Mg<sub>2</sub>RhBi<sub>5</sub> in Cmcm, #63 by r2SCAN+rVV10 → V/N 27.4 A^3/atom
Ba2CuMgSb2F14 in P-1 by r2SCAN+U → V/N 15.2 A^3/atom
Zr2TaIn in P4/mmm by r2SCAN meta-GGA → V/N 21.3 A^3/atom
CaAu<sub>6</sub>Al<sub>4</sub> in P-6m2, #187 by r2SCAN meta-GGA → V/N 18.1 A^3/atom
YMgIr<sub>4</sub> in F-43m, #216 by r2SCAN meta-GGA → V/N 17.1 A^3/atom
Bi<sub>6</sub>CdS<sub>8</sub>I<sub>4</sub> in P-1, #2 by r2SCAN+rVV10 → V/N 30.5 A^3/atom
CaNi<sub>2</sub>Sn in Pmma, #51 by r2SCAN meta-GGA → V/N 18.2 A^3/atom
CuPuH2Cl8 in P-1 by r2SCAN+U+rVV10 → V/N 23.2 A^3/atom
CaPd3Ga5 in Cmcm by r2SCAN meta-GGA → V/N 18.3 A^3/atom
SrCa2LaSe4 in P2/m by r2SCAN+rVV10 → V/N 27.3 A^3/atom
SrLaCu<sub>3</sub> in Cmcm, #63 by r2SCAN meta-GGA → V/N 24.2 A^3/atom
TlCrPuO<sub>6</sub> in P-31c, #163 by r2SCAN+U → V/N 12.8 A^3/atom
Sc<sub>4</sub>Ti<sub>2</sub>Ge<sub>3</sub>C<sub>3</sub> in C2/c, #15 by r2SCAN meta-GGA → V/N 15.4 A^3/atom
MgCrPuO6 in P21/c by r2SCAN meta-GGA → V/N 11.9 A^3/atom
Y<sub>5</sub>Si<sub>2</sub>Te in I4/mcm, #140 by r2SCAN meta-GGA → V/N 25.8 A^3/atom
ordered Rb₀.₅K₁.₅CdH₄ in P-3m1 by r2SCAN meta-GGA → V/N 20.9 A^3/atom